At the GGA-PBE level, the Ta-Mo-Os-Ga compound TaMoOs₄Ga₂ [P4/mmm] shows a G-modulus of 116 GPa and an elastic modulus of 305 GPa.